Computed values

At the PBE level, a sheet of SnGeSeTe (remark: doubtful) shows an ionization potential of 3.9 eV.
According to PET-OMat-S (machine-learned potential), InGa2AlP4 (#6) has a formation energy from the elements of -0.4 eV atom⁻¹.
At the HSE06 level, a 2D sheet of SnO shows an ionization potential of 6.1 eV.
According to PBEsol, ordered Ga0.2Al0.8Sb (#44) (-2.25% biaxial strain parallel to (010), zero out-of-plane strain) (remark: doubtful) has a strain-induced change in total energy of 12.61 meV atom⁻¹.